First-principles data

1. a free-standing (10-10) film of 8 cation layers cut from α (corundum, R-3c) Al2O3, indexed on a 4.8 × 4.8 × 13.0 Å cell, 2×1 cell, bare, doped with 2 Mg for Al and 1 O vacancy per 123 Å² cell, dopants in the outermost cation layer: r2SCAN+rVV10 (remark: not checked against measurements) solution energy (taking up rock-salt MgO and giving off corundum) 0.012 eV per Mg, change in E_vac(dopant side) − E_vac(far side) due to doping -0.79 eV
2. free-standing HfO2 slab (parent phase: monoclinic P21/c, orientation: (-111), cation layers: 6), bare, doped with 1 Mg for Hf and 1 O vacancy per 44 Å² cell, dopants in the outermost cation layer: one-shot HSE06 on r2SCAN+rVV10 orbitals and geometries (remark: not checked against measurements) solution energy (taking up rock-salt MgO and giving off monoclinic HfO2) 0.236 eV per Mg